Computed values

Crystal & Space group & Case & Theory & Remark & Result \\
\hline
alpha-Al$_2$O$_3$ & - & Cu at the Al position, spin-polarized, total moment 1 μB at charge state -1 and 0 μB at charge state -2 & DD-r2SCAN & such values missed their lab check & vertical emission energy if radiative (electron capture at charge -1) 2.08 eV; vertical photoionization energy (electron release from charge -2) 5.32 eV; vertical emission energy if radiative (hole capture at charge -2) 4.83 eV; vertical photoionization energy (hole release from charge -1) 8.07 eV \\
monoclinic HfO$_2$ & - & complex formed by a missing O atom and W at the Hf position, O site with Hf coordination number 3 and average bond distance 2.08 Å, supercell moment 3 μB for charge -1, 2 μB for charge -2 & HISS & the spin is unsure; the host also self-traps holes; such values missed their lab check & vertical emission energy if radiative (hole capture at charge -2) 4.61 eV \\
diamond cubic Si & Fd$\bar{3}$m & complex formed by a substitutional Pt impurity and a substitutional Ge impurity, spin-polarized, total moment 0 μB at charge state 0 and 1 μB at charge state -1 & DD-r2SCAN & the spin is unsure; the pair isn't bound at some charges; such values missed their lab check & vertical emission energy if radiative (electron capture at charge 0) 0.12 eV; vertical photoionization energy (electron release from charge -1) 0.38 eV; vertical emission energy if radiative (hole capture at charge -1) 0.77 eV; vertical photoionization energy (hole release from charge 0) 1.03 eV \\
wurtzite GaN & - & complex formed by a Ga self-interstitial and P at the N position, spin-polarized, total moment 1 μB at charge state +2 and 0 μB at charge state +1 & HISS & one charge is never the lowest (negative U); such values missed their lab check & vertical emission energy if radiative (electron capture at charge +2) 0.91 eV; vertical photoionization energy (electron release from charge +1) 2.80 eV; vertical emission energy if radiative (hole capture at charge +1) 1.26 eV; vertical photoionization energy (hole release from charge +2) 3.15 eV \\
3C-SiC & F-43m & interstitial Si, net spin 0 μB at charge +4 and 1 μB at charge +3 & HISS & such values missed their lab check & vertical emission energy if radiative (electron capture at charge +4) 0.70 eV; vertical photoionization energy (electron release from charge +3) 0.99 eV; vertical emission energy if radiative (hole capture at charge +3) 1.76 eV; vertical photoionization energy (hole release from charge +4) 2.06 eV \\
rutile GeO$_2$ & - & Tc at the Ge position, spin-polarized, total moment 2 μB at charge state +1 and 3 μB at charge state 0 & HISS & such values missed their lab check & vertical emission energy if radiative (electron capture at charge +1) 2.51 eV; vertical photoionization energy (electron release from charge 0) 4.48 eV; vertical emission energy if radiative (hole capture at charge 0) 0.56 eV; vertical photoionization energy (hole release from charge +1) 2.53 eV \\
rock-salt MgO & - & Tc at the Mg position, spin-polarized, total moment 2 μB at charge state +1 and 1 μB at charge state 0 & r²SCAN & such energies were too low in their lab check & vertical emission energy if radiative (electron capture at charge +1) 1.10 eV; vertical photoionization energy (electron release from charge 0) 3.41 eV; vertical emission energy if radiative (hole capture at charge 0) 2.28 eV; vertical photoionization energy (hole release from charge +1) 4.59 eV \\
bixbyite In2O3 & Ia-3 & Mn on In's site, on the In site with 6 O neighbours at a mean 2.18 Å, net spin 3 μB at charge +1 and 4 μB at charge 0, in a metastable form at charge 0 & DD-r2SCAN & the host also self-traps holes; such values missed their lab check & vertical emission energy if radiative (hole capture at charge 0) 0.95 eV \\
cubic diamond (C) & - & substitutional Ir impurity, spin-polarized, total moment 1 μB at charge state 0 and 0 μB at charge state -1 & DD-r2SCAN & such values missed their lab check & vertical emission energy if radiative (electron capture at charge 0) 0.81 eV; vertical photoionization energy (electron release from charge -1) 1.29 eV; vertical emission energy if radiative (hole capture at charge -1) 4.29 eV; vertical photoionization energy (hole release from charge 0) 4.78 eV \\
A-La$_2$O$_3$ & - & C at the O position, spin-polarized, total moment 2 μB at charge state 0 and 1 μB at charge state -1 & DD-r2SCAN & such values missed their lab check & vertical emission energy if radiative (electron capture at charge 0) 1.71 eV; vertical photoionization energy (electron release from charge -1) 3.23 eV \\
ordered Hf$_{0.5}$Zr$_{0.5}$O$_2$ & Pc & complex formed by a missing O atom and La at the Zr position, at an O site coordinated by 1 Hf and 2 Zr (mean distance 2.11 Å), magnetic moment 0 μB in charge state +1 and 1 μB in charge state 0 & r²SCAN & the host also self-traps holes; such energies were too low in their lab check & vertical emission energy if radiative (hole capture at charge 0) 2.11 eV; vertical photoionization energy (hole release from charge +1) 4.21 eV \\
monoclinic Ga$_2$O$_3$ & - & As at the Ga position, Ga site type: 6 × O at mean 2.00 Å, spin polarization 1 μB at q = +1 and 0 μB at q = 0, metastable minimum used for q = +1 & DD-r2SCAN & one charge is never the lowest (negative U); the host also self-traps holes; such values missed their lab check & vertical emission energy if radiative (hole capture at charge 0) 1.95 eV; vertical photoionization energy (hole release from charge +1) 4.75 eV \\